DFT results

Task: estimate the MACE-MPA-0 (machine-learned potential) result for a neutral manganese-on-nickel antisite (next to 4 Mn, 6 Ni and 2 Pt) in Mn<sub>2</sub>Ni<sub>3</sub>Pt<sub>3</sub> [No. 99] (32-atom supercell, referenced to the pure elements).
Answer: defect formation energy 0.45 eV